Computed values

Crystal; System; Functional; Remark; Adsorption energy (negative if bound) [eV]
RuOF4 on Ru(0001) with 23.6 preadsorbed B atoms per nm²; slab cell with a surface area of 1.02 nm²; rev-vdW-DF2; "this method missed its lab check on clean surfaces; it may split as it lands; the layer has a lower arrangement that the search missed; the search may have missed a lower arrangement of the layer"; -4.73